Simulation summary

r2SCAN ΔSCF on r2SCAN+rVV10 geometries gives a surface O atom (bonded to 3 Hf, and to Ru of the adsorbate; 1.4 Å below the adsorbate-free surface's top heavy atom) beside intact adsorbed RuO4 on hydroxylated m-HfO2(-111) surface with terminal OH, bridging OH and H2O coverages of 2.3, 2.3 and 2.3 nm⁻² (adsorbate coverage of 0.76 per nm²) (remark: its lab check passed, but had no case like this; a bond of the surface opens) a BE(O 1s) relative to E_vac of the surface prior to adsorption (single-line experimental calibration) of 535.07 eV, an EB(O 1s) − EB(substrate O 1s) of 0.33 eV, an initial-state contribution to the O 1s core-level shift relative to the substrate peak of 0.57 eV and a final-state contribution to the O 1s core-level shift relative to the substrate peak of -0.24 eV.